| Formula | Symmetry | Case | Theory | net magnetization [μ_B/atom] |
|---|---|---|---|---|
| rhombohedral GdZnPO | R3̄m | -0.5% strain applied along the [11̄00] axis | GGA-PBE | 1.8 |
| rhombohedral nickel(III) fluoride | R3̄c | - | DFT-LDA | 0.3 |
| VSeTe | P3m1 | on the lattice of NbSeTe | PBE+D3(BJ) | 0.3 |
| Ce2SbO2 | I4/mmm | - | GGA-PBE | 0.2 |
| monoclinic CoNiCuSn | P2₁/m | -0.75% strain applied along the [001] axis | GGA-PBE | 0.3 |
| 2H-barium manganese trioxide | P6₃/mmc | FM | LAK | 0.6 |
| orthorhombic LiNiRhO₄ | Imma | - | r²SCAN | 0.3 |
| cubic titanium(II) chloride (TiCl₂) | Fm3̄m | - | revPBE | 0.7 |
| nickelous oxide (NiO) | - | 2D sheet | GGA-PBEsol | 0.5 |
| monoclinic K₂V₂O₅F₂ | C2/c | - | PBE+U | 0.0 |
| Sr2MnSeO6 | C2/m | - | r²SCAN | 0.0 |
| tetragonal Cd₂CoGe₂O₇ | P4̄2₁m | - | r²SCAN | 0.0 |